We ran r2SCAN on Cu3IrMg2 (space group R-3m) and found that its principal component of the electric field gradient at the iridium site is -34.2 ×10²¹ V/m² and its asymmetry parameter of the electric field gradient at Ir is 0.00.
When Zn3Pt2Ni (space group P4/mmm) is calculated with r2SCAN, the principal component of the electric field gradient at the nickel site is 0.03 ×10²¹ V/m², the principal component of the electric field gradient at the platinum site is 16.4 ×10²¹ V/m² and the asymmetry parameter of the electric field gradient at Pt is 0.00.
We ran HSE06 on the Co interstitial in zinc-tin-oxygen glass (20 at.% Zn, 20 at.% Sn and 60 at.% O) (average over sites) (remark: this method failed its lab check; a learned potential made the glass; only 2 of 6 sites gave a value) and found that its E(2+/0) - E_VBM is 3.21 eV and its E_CBM - E(2+/0) is -0.62 eV.
When the Ga–Ga complex (Ga_Zr–Ga_Zr) in baddeleyite (zirconia) is calculated with PBE0, the binding energy Eb (positive means attraction) for (Ga_Zr–Ga_Zr)′′ from Ga_Zr′ + Ga_Zr′ is 0.04 eV.
When V on Ir's site in IrV3O9 (space group C2/c) (in the growth that favours it most) is calculated with r²SCAN with HSE06 band edges, the formation energy at the VBM for charge state 0 is 0.09 eV.
We ran r²SCAN with HSE06 band edges on Hf replacing Y in yttrium fluoride (space group P-3c1) (in the growth regime where the defect forms most readily) (remark: further charges may be stable) and found that its formation energy (EF = Eg/2) is -1.01 eV.
We ran r2SCAN on GaIn2Au6 (space group P-3m1) and found that its principal component of the electric field gradient at the gold site is 27.2 ×10²¹ V/m², its asymmetry parameter of the electric field gradient at Au is 0.59, its Au NQCC (absolute value) is 360 MHz and its highest-frequency Au NQR line is 190 MHz.
When Mn2CaAsO4 (space group C2) is calculated with r²SCAN+U, the VB1–VB2 splitting in the spin channel of the VBM is 0.13 eV.